Crystal; Case; Functional; Remark; Result
interstitial O near the SiO₂/4H-SiC interfaces on both polar faces; 5.0 Å from interface 2 on the amorphous SiO₂ side, C face (0001̄) of 4H-SiC, q = 0: 2 Si bonds, q = -2: 2 Si bonds; DFT (r2SCAN); "one site in one model; includes a wider rearrangement of the stack; the defect moves or rebonds away from this site; not converged with the cell's size; its depth differs with its charge; the same calculation in HSE06 missed its lab check"; transition level above valence band of 4H-SiC (-1/-2) 1.74 eV
underdense amorphous InGaZnO₄ of density 5.53 g/cm³; "O atom (bonded to 1 In, 1 Ga and 1 Zn; 3.35 Å from the defect) at an O vacancy (charge +2; the missing O was bonded to 1 In, 1 Ga and 2 Zn; nearest metals Zn at 1.5 Å, Ga at 2.3 Å, In at 2.4 Å, Ga at 3.2 Å and Zn at 3.3 Å)"; DFT (r2SCAN); "such values missed their lab check; a learned potential made the glass"; "quadrupole coupling C_Q of ¹⁷O 4.21 MHz; field-gradient asymmetry η 0.74"